Computed values

Task: estimate the r2SCAN+rVV10 result for the reaction O-Zr(C5H5)(NMe2)2* + O3 → O-Zr(NMe2)2(C5H5O3)* (oxidant's insertion; following O-H* + ZrCp(NMe2)3 → O-Zr(C5H5)(NMe2)2* + HNMe2; the grafted Zr is bonded to one O of the surface) on hydroxylated (101) surface of α-cristobalite SiO2, 4.9 OH nm⁻², all single silanols (1.63 nm² cell).
Answer: r(C-O) of the shorter of the two newly formed bonds in the final state 1.46 angstrom and newly formed C-O bond length in the product (longer of two) 1.47 angstrom